First-principles data

Task: estimate the HSE result for Hf₃Ti₂In (No. 65).
Answer: density of states within about 0.2 eV of the Fermi level 0.822 states/eV per atom

Q: What does HSE give for the (100) surface of Zr2TaSi2 (P4/mbm) (13.7 Å film)?
A: The density of states within about 0.2 eV of the Fermi level is 0.552 states/eV per atom.

Q: What does HSE give for a (101) surface slab of BaMg (~12 Å thick)?
A: The density of states within about 0.2 eV of the Fermi level is 0.831 states/eV per atom.

Task: estimate the HSE result for the (11-20) surface of CaYPd4Al2 (P-6m2) (4.3 Å film) (remark: doubtful).
Answer: density of states within about 0.2 eV of the Fermi level 0.478 states/eV per atom

Q: What does HSE give for the (001) surface of NiPt (I41/amd) (7.6 Å film)?
A: The density of states within about 0.2 eV of the Fermi level is 0.341 states/eV per atom, the spin polarisation near the Fermi level is -45.88 % and the largest spin moment on one atom is 1.327 μB.

Task: estimate the r²SCAN result for the (11-20) NiAgAl₃ surface (No. 160) (7.1 Å thick film) (remark: doubtful).
Answer: density of states within about 0.2 eV of the Fermi level 0.469 states/eV per atom

Task: estimate the GGA-PBEsol result for the (101) surface of Ti2Co2Pd (P4/mbm) (7.9 Å film).
Answer: density of states within about 0.2 eV of the Fermi level 0.816 states/eV per atom

Task: estimate the optB88-vdW result for the (100) MgLaSn surface (No. 129) (18.4 Å thick film).
Answer: density of states within about 0.2 eV of the Fermi level 1.001 states/eV per atom

Q: What does EV93 give for the (10-10) surface of SrAgIn (P-62m) (20.2 Å film)?
A: The density of states within about 0.2 eV of the Fermi level is 0.585 states/eV per atom.

Q: What does HSE give for the (11-20) SrPd₂Al surface (No. 166) (8.7 Å thick film)?
A: The density of states within about 0.2 eV of the Fermi level is 0.469 states/eV per atom.

Task: estimate the r²SCAN result for the (010) BaCu₂Al surface (No. 59) (13.9 Å thick film) (remark: doubtful).
Answer: density of states within about 0.2 eV of the Fermi level 0.550 states/eV per atom

Task: estimate the r2SCAN+D3(BJ) result for an atomically thin sheet of Ni₃GeTe₂ (No. 194) (2L).
Answer: density of states within about 0.2 eV of the Fermi level 0.543 states/eV per atom

Q: What does GGA-PBEsol give for the (11-20) surface of Co2AgAl (P-6m2) (6.7 Å film)?
A: The density of states within about 0.2 eV of the Fermi level is 1.046 states/eV per atom, the spin polarisation near the Fermi level is -44.16 % and the largest spin moment on one atom is 1.469 μB.

Q: What does LDA give for the (101) La₃Zn₂ surface (No. 139) (11.0 Å thick film)?
A: The density of states within about 0.2 eV of the Fermi level is 1.179 states/eV per atom.

Task: estimate the GGA-PBEsol result for the (11-20) Ba₅Sr₂ surface (No. 166) (3.4 Å thick film).
Answer: density of states within about 0.2 eV of the Fermi level 3.238 states/eV per atom

Q: What does r²SCAN give for a (101) film of Zr4GaSi (about 8 Å thick (on the ordered crystal's own axes))?
A: The density of states within about 0.2 eV of the Fermi level is 0.849 states/eV per atom.